Computed values

## an extra Sr atom in organosilicate glass (SiCOH) with two methyl groups to three Si, charge +1, mean over cells' lowest sites
DFT-r2SCAN results
remark: the glass is a bond-switching model
Sr Bader charge: 1.21 e
total spin magnetic moment: 1 μ_B

## CH3 transfer from adsorbed Al(Me-amd)(CH3) to the Al/Rh-terminated RhAl(110) surface to form adsorbed Al(Me-amd), Me-amd: N,N'-dimethylacetamidinate
RPBE//rev-vdW-DF2 results
E_TS − E_IS, with the adsorbed reactant as initial state: 0.51 eV

## SiH3Cl on the 0.25 ML fcc-O (2×2) precovered Ir(111) surface, coverage 0.98 per nm², reacted: split into SiCl (on Ir and O), 2 × H (on Ir) and OH (with O from the surface, unbound), 3 Si-H bonds opened
RPBE results
remark: not checked against measurements; other products may be lower
reactive adsorption energy relative to the gas-phase molecule (negative = exothermic): -3.31 eV

## amorphous 5:1:6 indium-gallium-zinc oxide, O atom (neighbours In at 2.09 Å (which has 5 O), In at 2.19 Å (6 O), In at 2.37 Å (6 O), In at 2.45 Å (6 O)), undefected host, quenched structure no. 3, broadening width 1 eV, energies corrected to reproduce the experimental peak in ZnO
r²SCAN with a full core hole results
remark: not checked against measurements; a learned potential made the glass
O K-edge XANES peak height (absolute cross section, peak 1 of 2): 1.04 Mb
σ_abs at O K-edge peak 2 of 2: 0.84 Mb

## the reaction CH3CH2CH* → CH3CH2C* + H* on Ru(10-11)
rev-vdW-DF2 results
C-H bond length in the transition state (breaking bond): 1.45 Å
modulus of the imaginary harmonic frequency of the transition structure on a rigid slab: 517 cm⁻¹
q_Bader(ads) at the TS: -0.38 e
ΔZPE‡ (forward): -0.08 eV

## cyclo[C(CH3)(SiH3)CHCHCHCH]* → cyclo[C(CH3)(SiH2)CHCHCHCH]* + H* on the Sc/Si-terminated ScSi(010) surface (axes c < a < b)
rev-vdW-DF2 results
remark: the program warned about an electronic state; it probably has a faster way to split
Si-H bond length in the transition state (breaking bond): 2.67 Å
modulus of the imaginary harmonic frequency of the transition structure on a rigid slab: 426 cm⁻¹
q_Bader(ads) at the TS: -1.35 e
ΔZPE‡ (forward): -0.07 eV

## amorphous form of In2O3, In atom (bonded to 6 O; 2.97 Å from the defect) at interstitial H (charge -1; as a hydroxyl; nearest metals In at 2.6 Å, In at 2.7 Å, In at 3.0 Å, In at 3.2 Å and In at 3.2 Å)
LAK on r²SCAN geometries results
remark: such values missed their lab check, which had only other elements; a learned potential made the glass; it may ionize in a larger cell; metals trap two of the electrons, and in HSE06 such forms are almost never as stable as charge +1; includes a lasting rearrangement of the glass; the sign means little, as η is near 1
nuclear quadrupole interaction constant C_Q(¹¹⁵In): 205 MHz

## TiO2 (anatase, 8 f.u.) with 2 of the Ti sites occupied by Ga and 1 of the O sites vacant, lowest-energy configuration in the search, zero-stress geometry, symmetry C2/m, a ≤ b along the parent anatase axes, single-domain crystal at constant strain, 0 K
DFT-PBEsol results
remark: the same calculation in r2SCAN+rVV10 missed its lab check; the anatase cell is probably only metastable
lowest principal static k-value: 18.4
intermediate principal static relative permittivity: 24.1
largest principal static dielectric constant: 37.2